Computed values

crystal; space group; system; method; remark; E_form [eV atom⁻¹]
trigonal SnSeTe; P3̄m1, #164; -; PBE; doubtful: it includes the strain energy of another functional's geometry; -0.11
sulvanite Cu₃NbS₄; P4̄3m, #215; -; LDA; -; -0.70
tetragonal ordered Hf₀.₂₅Zr₀.₇₅O₂; I4̄2m, #121; -; PBEsol; doubtful: it includes the strain energy of another functional's geometry; -3.70
Li2Cr2Al2O7; P-31c; -; PBE+U; -; -2.31
InScN2; P-4m2; -; PBE; -; -0.93
orthorhombic BaSrRu₂O₆; Imm2, #44; -; MACE-MPA-0 (machine-learned potential); -; -1.88
tetragonal Pt₆ZnIn; P4/mmm, #123; -; PBEsol; doubtful: it includes the strain energy of another functional's geometry; -0.35
hexagonal La₅In₃; P6₃/mcm, #193; -; r²SCAN; -; -0.49
orthorhombic W₂RuPt; Pmm2, #25; -; r²SCAN; -; -0.08
orthorhombic Sc₂GaAl₂P₅; Imm2, #44; -; LDA; -; -0.68
hexagonal SmFe₅In; P6₃/mmc, #194; -; PBE; -; -0.02
hexagonal TiGe; P6₃/mmc, #194; initially P63/mmc; PBEsol; -; -0.16